DFT results

compound	space group	system	functional	remark	result
CGe₃Si₄	Pmm2	Pb incorporated on the Si sublattice (Pb_Si) (site 8 of 8), 12.5% Pb doping	SCAN	-	DOS within ~0.4 eV of EF 0.122 states/eV per atom
Co₇Rh₃	P6̄m2	Ru incorporated on the Co sublattice (Ru_Co) (site 2 of 4), 14.3% Ru doping	r2SCAN-L	-	DOS within ~0.4 eV of EF 1.119 states/eV per atom; near-EF spin polarization -20.29 %; net spin magnetic moment per cell 11.84 μB; maximum site-projected spin moment 1.851 μB
Bi₂RuZr₆	P31m	Na incorporated on the Zr sublattice (Na_Zr) (14-fold site), 1 of 18 replaced	r2SCAN+SOC	-	DOS within ~0.4 eV of EF 0.772 states/eV per atom
6H-barium ruthenate	-	Sb incorporated on the Ru sublattice (Sb_Ru) (site 2 of 2), 1 of 6 replaced	r²SCAN	-	DOS within ~0.4 eV of EF 0.595 states/eV per atom
Rh₄Y₃Zr	P4/mmm	-	r2SCAN+SOC	-	DOS within ~0.4 eV of EF 0.551 states/eV per atom
barium hexafluoroiridate(IV) (BaIrF₆)	R3̄m	La incorporated on the Ba sublattice (La_Ba), 1 of 8 replaced	vdW-DF2	-	DOS within ~0.4 eV of EF 0.637 states/eV per atom; near-EF spin polarization -54.23 %; net spin magnetic moment per cell 7 μB; maximum site-projected spin moment 0.652 μB
Ru₆Ti₅Zn	C2/m	-	optB86b-vdW	-	DOS within ~0.4 eV of EF 0.514 states/eV per atom
CuGaMg₄	I422	-	r²SCAN	-	DOS within ~0.4 eV of EF 0.346 states/eV per atom
D03 Fe₃Ga	-	Sc incorporated on the Ga sublattice (Sc_Ga), 25% Sc doping	PBEsol	-	DOS within ~0.4 eV of EF 0.952 states/eV per atom; near-EF spin polarization -27.31 %; net spin magnetic moment per cell 23.85 μB; maximum site-projected spin moment 2.450 μB
FeIrTa₆	Pm3̄	-	r2SCAN+rVV10	-	DOS within ~0.4 eV of EF 0.552 states/eV per atom
HfRhSn	P6̄2c	neutral O interstitial (Oᵢ), supercell of 36 atoms	HISS	-	DOS within ~0.4 eV of EF 0.187 states/eV per atom
NbS₈Ta₂W	P3m1	P incorporated on the S sublattice (P_S) (site 4 of 8), 1 of 32 replaced	HSE06	doubtful: the cells may differ in a second way, such as a distortion that only some of them made, so their differences needn't come from the stated change	DOS within ~0.4 eV of EF 0.391 states/eV per atom
Ca2Pt3InAl4	P-4m2	-	TASK	-	DOS within ~0.4 eV of EF 0.399 states/eV per atom
AgLa₂Mg₄Pt	Amm2	neutral La-site vacancy (V_La) (next to 3 Ag and 10 Mg), supercell of 32 atoms	MS2	-	DOS within ~0.4 eV of EF 0.600 states/eV per atom
Ge₃La₂Rh₄Si	P4̄m2	neutral Ge-on-Si antisite defect (Ge_Si), supercell of 40 atoms	r2SCAN+SOC	-	DOS within ~0.4 eV of EF 0.566 states/eV per atom
Cu₃In	I4/mmm	Pd incorporated on the Cu sublattice (Pd_Cu) (site 2 of 2), 1 of 24 replaced	SOGGA	-	DOS within ~0.4 eV of EF 0.285 states/eV per atom